First-principles data

Compound  Symmetry  System  Theory  eQV_zz/h (⁶⁷Zn) [MHz]  net unpaired spin inside the atomic Voronoi polyhedron [electrons]
wurtzite ZnO  P63mc  vacancy of O next to a vacancy of Zn, charge +1, spin 1/2, about C1 symmetry, nucleus: Zn with 4 O at 1.93 to 1.99 Å, 1.99 Å from the atom with the most spin  PBEsol on HSE06 geometries  9.58  0.014